Ru(0001) fully covered with fcc-site H, surface Ru atom (bonded to 2 H and 9 Ru; level with the adsorbate-free surface's top heavy atom; one of 2 alike) beside reacted Mo(NMe2)4 (turned into C8H25MoN4 (with H from the slab, on Ru)), coverage 0.99 per nm² by PBEsol ΔSCF on r²SCAN+rVV10 geometries (remark: its lab check passed, but had no case like this; other products may be lower) → Ru 3d5/2 BE (vs. EF, one-point calibration to experiment) 279.68 eV, ruthenium 3d5/2 core-electron binding energy shift (ΔCEBE) from the same level in the substrate -0.31 eV
clean (110)-oriented RuAl surface, Ru atom (bonded to 10 C) of intact adsorbed RuCp2, coverage 1.00 per nm² by PBEsol ΔSCF on r²SCAN+rVV10 geometries (remark: its lab check passed, but had no case like this; its calibration, in a metal, may not carry over; at best metastable, as a reacted form is lower; a charge-transfer final state, so the main line may lie higher; less sure for a transition metal in a compound) → Ru 3d5/2 BE (vs. EF, one-point calibration to experiment) 280.34 eV